A15 Ti$_{3}$Sb by r²SCAN → phonon free energy F$_{ph}$(50 K) 34 meV atom⁻¹, phonon free energy F$_{ph}$(100 K) 31 meV atom⁻¹, phonon free energy F$_{ph}$(200 K) 15 meV atom⁻¹, phonon free energy F$_{ph}$(298 K) -11 meV atom⁻¹, phonon free energy F$_{ph}$(600 K) -135 meV atom⁻¹, phonon free energy F$_{ph}$(1000 K) -358 meV atom⁻¹
cubic RhPSe (P2$_{1}$3) by r²SCAN → phonon free energy F$_{ph}$(50 K) 47 meV atom⁻¹, phonon free energy F$_{ph}$(100 K) 45 meV atom⁻¹, phonon free energy F$_{ph}$(200 K) 35 meV atom⁻¹, phonon free energy F$_{ph}$(298 K) 15 meV atom⁻¹, phonon free energy F$_{ph}$(600 K) -87 meV atom⁻¹, phonon free energy F$_{ph}$(1000 K) -280 meV atom⁻¹